First-principles data

Crystal, System, Method, Remark, E_ads for reactive adsorption from the gas phase (negative if exothermic) [eV]
H2Se adsorbed on the clean Ir(111) surface, "coverage 0.98 per nm², reacted: split into Se (on Ir) and 2 × H (on Ir), 2 Se-H bonds opened", vdW-DF2, the same calculation in r2SCAN+rVV10 missed its lab check; other products may be lower, -2.24